Simulation summary

| formula | space group | system | theory | density of states within about 0.4 eV of the Fermi level [states/eV per atom] |
|---|---|---|---|---|
| Y8Ge5Te | #82 | lead atom occupying a germanium lattice site (PbGe) (site 1 of 2), 1-in-10 replacement | r²SCAN | 0.672 |